{"compound": "trigonal As1 Pt1", "space_group": "P-3m1", "system": "neutral As-site vacancy, As-rich case, periodic cell with 36 atoms", "method": "PBEsol", "formation energy [eV]": 2.76}
{"compound": "triclinic Ga4 In7 Sr3", "space_group": "P-1", "system": "neutral Sr antisite on the In site (5-fold site), relative to the pure elements, supercell of 28 atoms", "method": "optB88-vdW", "remark": "doubtful: it includes the strain energy of another functional's geometry", "formation energy [eV]": 0.57}